{"formula": "gaseous Ga(OH)", "case": "name: hydroxogallium", "xc": "ωB97X-D3(BJ)", "net Hirshfeld charge on the Ga atom [e]": 0.28, "q_Hirshfeld(OH) [e]": -0.29}